Simulation summary

crystal	case	theory	remark	effective correlation energy U [eV]
one N atom replacing one O atom in amorphous In-Ga-Zn oxide (In:Ga:Zn atomic ratio 5:1:6)	at an O site originally bonded to Zn at 1.90 Å, Zn at 1.93 Å, In at 2.09 Å	DD-PBE0	a learned potential made the glass; not checked against measurements, and a related check on crystals missed; a single hole may be bound too weakly; one site in one model	0.29
O interstitial in amorphous In-Ga-O (In:Ga = 3:1)	at a site where it rests at charge 0 as a peroxide ion, with O bonded to In at 2.18 Å, In at 2.20 Å, In at 2.37 Å, and O bonded to Ga at 2.14 Å, In at 2.19 Å	r2SCAN	a learned potential made the glass; not checked against measurements, and a related check on crystals missed; a single hole may be bound too weakly; one site in one model	-1.14